Simulation summary

formula	space group	case	theory	remark	result
ReMoTe4	P-6m2	-	LDA	-	density of states within about 0.2 eV of the Fermi level 0.650 states/eV per atom
W2In2PC	Amm2	-	LDA	-	density of states within about 0.2 eV of the Fermi level 0.514 states/eV per atom
1T-VS2	P-3m1	-	PBE	-	density of states within about 0.2 eV of the Fermi level 0.475 states/eV per atom; mean Fermi velocity 3.222 10⁵ m/s; spin polarisation near the Fermi level 1.65 %; largest spin moment on one atom 0.835 μB
V2W2CN3	Pmm2	+2% biaxial strain in the (001) plane, other dimensions held	r²SCAN	-	density of states within about 0.2 eV of the Fermi level 0.294 states/eV per atom
Co2C	Pnnm	[001]–[010] shear strain: +4.5%	LAK	-	density of states within about 0.2 eV of the Fermi level 0.884 states/eV per atom
Au7Zn	P2/m	+1.5% strain along the [010] axis, no transverse cell relaxation	PBEsol	-	density of states within about 0.2 eV of the Fermi level 0.297 states/eV per atom; energy relative to the unstrained cell 2.416 meV/atom; uniaxial stress, positive in tension 2.888 GPa
Co2CSe	Pmn21	-	RPBE	-	density of states within about 0.2 eV of the Fermi level 0.696 states/eV per atom
Cd2HfZrO6	Fm-3m	-	SCAN	doubtful	density of states within about 0.2 eV of the Fermi level 0.031 states/eV per atom
WP2	C2/m	at 6 GPa	PBEsol+SOC	-	density of states within about 0.2 eV of the Fermi level 0.255 states/eV per atom
HfCu	P-6m2	with the lattice vectors of TiCu	SCAN	-	density of states within about 0.2 eV of the Fermi level 0.862 states/eV per atom; mean Fermi velocity 3.995 10⁵ m/s
CrZn3Tl2Se4	P-4m2	with the lattice vectors of CrCo3Tl2Se4	LDA	-	density of states within about 0.2 eV of the Fermi level 0.422 states/eV per atom; spin polarisation near the Fermi level -4.00 %; largest spin moment on one atom 3.432 μB
rutile NbO2	P42/mnm	-	r²SCAN	-	density of states within about 0.2 eV of the Fermi level 0.464 states/eV per atom
TaMo2WAs6	Cm	+1.5% [010] uniaxial strain	PBEsol	-	density of states within about 0.2 eV of the Fermi level 0.425 states/eV per atom; energy relative to the unstrained cell 1.191 meV/atom; uniaxial stress, positive in tension 1.844 GPa
LaZn2Pt3	Cmmm	+0.8% uniaxial strain along [010]	PBEsol	doubtful: the k-mesh, or the interpolation on it, may be too coarse	density of states within about 0.2 eV of the Fermi level 0.527 states/eV per atom
rocksalt ScN	Fm-3m	+3% isotropic strain within the (001) plane	PBE	-	density of states within about 0.2 eV of the Fermi level 0.018 states/eV per atom; energy relative to the unstrained cell 23.93 meV/atom; mean in-plane stress, positive in tension 10.38 GPa
WTi2	I4/mmm	-1.5% isotropic strain within the (001) plane	PBEsol	-	density of states within about 0.2 eV of the Fermi level 1.650 states/eV per atom; mean Fermi velocity 2.845 10⁵ m/s; energy relative to the unstrained cell 5.149 meV/atom; mean in-plane stress, positive in tension -3.510 GPa